With PBEsol, we obtain for Ge1 Pb4 S5 [I4, tetragonal] (-0.8% (001) biaxial strain) a strong optical absorption onset E_onset at 10 μm⁻¹ of 1.253 eV, a reflectance (589 nm) of 49.83 %, a n at 589 nm of 5.107, a k at 589 nm of 1.850, a n at 193 nm of 1.047 and a k at 193 nm of 1.784. Calculations on Ba1 Pb2 Te3 [P-3m1, trigonal] (+1% (0001) biaxial strain) with HSE06 yield a strong optical absorption onset E_onset at 10 μm⁻¹ of 2.369 eV, a reflectance (589 nm) of 37.87 %, a n at 589 nm of 4.197, a k at 589 nm of 0.097, a n at 193 nm of 0.898 and a k at 193 nm of 1.365. With mBJ, we obtain for Al2 Be8 Co1 Ir1 [P-4m2, tetragonal] a strong optical absorption onset E_onset at 10 μm⁻¹ of 1.087 eV, a reflectance (589 nm) of 48.91 %, a n at 589 nm of 4.453, a k at 589 nm of 2.264, a n at 193 nm of 1.952 and a k at 193 nm of 2.607. Calculations on As1 F3 [Ama2, orthorhombic] with DD-RSH-CAM yield a strong optical absorption onset E_onset at 10 μm⁻¹ of 10.10 eV, a reflectance (589 nm) of 3.255 %, a n at 589 nm of 1.440, a k at 589 nm of 0.000, a n at 193 nm of 1.531 and a k at 193 nm of 0.000.